Calculated properties

Compound  Symmetry  Method  Volume per atom [Å³ per atom]
AuLu$_{2}$NaO$_{4}$  P$\bar{3}$m1  r2SCAN  14.3
CrOsO4  Cmmm  r2SCAN  10.2